{"formula": "orthorhombic Co3MoN4", "sg": "Pmn21, No. 31", "xc": "PBEsol+DMFT", "largest lasting moment of a d shell in the paramagnet [μB]": 0.264, "largest instantaneous moment of a d shell [μB]": 1.699, "mass enhancement of the quasiparticles": 1.405}